Simulation summary

Q: What does r²SCAN+rVV10 give for a V$_{\mathrm{Te}}^{0}$ center in cubic IrSbTe (#198) (μ_Te at the Te-rich limit)?
A: The E$_f$ is 4.36 eV.

Task: estimate the DFT (r2SCAN) result for monoclinic Cd$_2$MgTe$_3$ (#9).
Answer: clamped-ion permittivity ε$_∞$ computed with the r2SCAN functional 6.44

Q: What does DFT (r2SCAN) give for tetragonal Be$_4$CdPt$_5$ (#123)?
A: The density is 14.99 g/cm³, the energy above the lowest-energy combination of other phases is -11 meV/atom, the E$_{coh}$ is 5.19 eV atom⁻¹ and the N(E$_F$) is 0.15 per eV per atom.

In experiments on O8Re2Sr (phase not stated), the density is 4.95 g/cm³.
Q: What does DFT (r2SCAN) give for trigonal O$_8$Re$_2$Sr (#164)?
A: The density is 5.07 g/cm³, the energy above the lowest-energy combination of other phases is 26 meV/atom and the E$_{coh}$ is 5.77 eV atom⁻¹.